DFT results

CCSD(T)//PBE0-D3(BJ) gives the gas-phase reaction Pt(CO)3(NH3) → Pt(CO)3 + NH3 (remark: not checked against measurements) a bond dissociation enthalpy at 298 K of 13.5 kJ/mol. PBEsol + Boltzmann transport predicts that cubic Laves phase Al2La (Fd-3m) (remark: the same calculation in r2SCAN missed its lab check; the mean free path is too short for Boltzmann transport to be reliable) has an electron mean free path at 295 K, as ρλ over the phonon-limited resistivity of 3.12 nm and a current-weighted electron mean free path at 295 K of 3.65 nm. r2SCAN-D4//ωB97X-D3(BJ) predicts that the gas-phase ion-pair formation e⁻ + tBuOH → tBu⁺ + OH⁻ + e⁻ (parent molecule: tert-butanol) (remark: not checked against measurements) has a thermochemical threshold energy at 0 K of 8.88 eV. scalar-relativistic r2SCAN predicts that an isolated system of one neutral phosphorus atom and one neutral cadmium atom (spin treatment: unrestricted, state: lowest found) has a net number of unpaired spins (1.2 Å apart) of 1, a net number of unpaired spins (1.3 Å apart) of 1, a net number of unpaired spins (1.4 Å apart) of 1, a net number of unpaired spins (1.5 Å apart) of 1, a net number of unpaired spins (1.6 Å apart) of 1 and a net number of unpaired spins (1.8 Å apart) of 1. r2SCAN+rVV10 gives ZrO2, polar orthorhombic phase (Pca21) ((001) film, -3% biaxial strain, single domain, axis 1 = long axis, axis 3 ∥ P (fluorite reference)) (remark: not checked against measurements) a piezoelectric constant e31 of -0.65 C/m², a piezoelectric constant e32 of -2.18 C/m², a piezoelectric constant e15 of 0.00 C/m² and a piezoelectric constant e24 of 0.90 C/m². LAK on r2SCAN geometries gives an O atom (neighbours Ga at 1.97 Å (which has 6 O), Ga at 2.00 Å (5 O), In at 2.11 Å (6 O), In at 2.30 Å (5 O); 3.09 Å from the defect) at an O vacancy (charge +1; the missing O was bonded to 1 In, 2 Ga and 1 Zn; nearest metals In at 2.1 Å, Ga at 2.4 Å, Zn at 2.6 Å, Ga at 2.8 Å and Zn at 3.2 Å) in amorphous mixed oxide of indium, gallium and zinc in the atomic proportions 1:4:1 (remark: not checked against measurements; a learned potential made the glass; this form is never the stable one in HSE06) an isotropic ¹⁷O hyperfine coupling of -41.5 MHz, a principal ¹⁷O hyperfine value (smallest in size) of -34.3 MHz, a principal ¹⁷O hyperfine value (middle in size) of -34.4 MHz and a principal ¹⁷O hyperfine value (largest in size) of -56.0 MHz. PBEsol ΔSCF on r2SCAN+rVV10 geometries gives a C atom (bonded to O and Ru, and to 2 Mo of the surface) of intact adsorbed RuCpEt(CO)2 on bare Mo(110) (coverage 0.89 per nm²) (remark: not checked against measurements) a core-level C 1s binding-energy shift (relative to C bonded to O and Ru in gaseous RuCpEt(CO)2, after adding the adsorbate-free surface's work function) of -3.01 eV. r2SCAN+rVV10//rev-vdW-DF2 gives the reaction SiH2N(CH3)2* → N(CH3)2* + SiH2* on Si-terminated TiSi(210) (axes b < c < a) (remark: not checked against measurements) a reaction energy (each species adsorbed separately) of 0.51 eV.